DFT-HSE06 gives a nearest-neighbor Au_Si–Sb_Si pair in elemental silicon (N↑ − N↓ equivalent to 2 μB at q = 0 and 1 μB at q = -1) (remark: the spin is unsure) a mass-weighted displacement ΔQ between charge states 0 and -1 of 2.84 amu^½ Å and a largest single-atom relaxation between charge states 0 and -1 of 0.15 Å.